Calculated properties

Formula & Space group & Case & Theory & Remark & Result \\
\hline
W(110) (clean surface) & - & reaction MoOCl4 → MoOCl3* + Cl* at a full inhibitor layer of ethanol (bound by EtOH → C2H5O* + ½ H2; 6.7 per nm²), 1.48 nm² supercell & optB88-vdW//r2SCAN+rVV10 & not checked against measurements; the top may be a constrained point on the way into the layer & transition-state energy (relative to the separated reactants) -0.15 eV \\
monoclinic hafnium dioxide & P2$_{1}$/c & fluorine substituting for oxygen complexed with hydrogen in an interstitial position, lowest formation energy configuration for each q & DD-r2SCAN & the pair may not be bound; not checked against measurements & relaxation volume (charge +2, Fermi level at the valence band top) -0.7 Å³; relaxation volume (charge +2, Fermi level at the conduction band bottom) 1.8 Å³; slope of the formation energy with tensile biaxial strain in the (001) plane (charge +2, Fermi level at the valence band top) -33 meV/%; slope of the formation energy with tensile strain under uniaxial stress along [100] (charge +2, Fermi level at the valence band top) 61 meV/% \\
otherwise unpassivated GaAs(110) surface & - & reaction H* + H* → H2(g) (recombinative desorption) at two bonded surface atoms (Ga-H and As-H), 1.35 nm² surface cell & r2SCAN+rVV10 & - & zero-point correction to the activation barrier -0.08 eV; zero-point correction to the reaction energy (to the separated products) -0.12 eV \\
wurtzite gallium mononitride & P6$_{3}$mc & beryllium substituting for gallium, M$_{tot}$ = 1 μ_B at q = 0, M$_{tot}$ = 0 μ_B at q = -1 & DFT-HSE06 & this level is far from its measurements; such barriers missed their lab check, and real ones can be far lower & classical capture barrier from the configuration-coordinate curves (electron capture at charge 0) 1.22 eV \\
cubic indium monoarsenide (InAs) & F-43m & P substituting for As at an intrinsic stacking fault (ISF) on (111), defect charge of 0 & r2SCAN (VASP) & not checked against measurements & segregation energy (on the site nearest the fault plane, negative if bound) 0.000 eV; segregation energy (on the lowest site near the fault, negative if bound) -0.001 eV \\
α-cristobalite SiO$_{2}$ (101) with silanol number α$_{OH}$ = 4.9 nm⁻² (single silanols) & - & F atom (in F4H2NW; bonded to W; accepting 2 H bonds from O; one of 4 alike) of the adsorbed product of the step O-WF5* + NH3 → O-WF4(NH2)* + HF (earlier: WF6 binds at O-H and loses F as HF), adsorbed at a surface density of 0.61 × 10¹⁴ per cm² & r2SCAN ΔSCF on r2SCAN+rVV10 geometries & its lab check passed, but had no case like this; the product may have lower forms & core-level F 1s binding energy (from the vacuum level of the adsorbate-free surface, calibrated to one measured line) 691.35 eV \\
4H-carborundum & P6$_{3}$mc & niobium substituting for silicon, 4H polytype, quasicubic silicon site, +1 charge state, without phonon-electron scattering, orientational average & PBEsol (partly with r2SCAN force constants) + T-matrix and Boltzmann transport & the same calculation in r2SCAN missed its lab check on dopants that give free carriers; the defect's scattering is probably a little low; from a small supercell, whose images affect the defect strongly & threshold defect concentration (lowering the lattice thermal conductivity at 300 K by 10%) 1.4e+18 cm⁻³; threshold defect concentration (lowering the lattice thermal conductivity at 300 K by 50%) 4.2e+19 cm⁻³ \\
amorphous Ga-Zn oxide (Ga:Zn = 5:1) & - & O atom (bonded to 2 Ga and 1 Zn; 3.50 Å from the defect) at an O vacancy (charge +2; the missing O was bonded to 3 Ga; nearest metals Ga at 2.3 Å, Ga at 2.3 Å, Ga at 2.6 Å, Ga at 2.8 Å and Ga at 3.5 Å) & LAK on r2SCAN geometries & such values missed their lab check; a learned potential made the glass & quadrupole coupling C_Q of ¹⁷O 5.45 MHz \\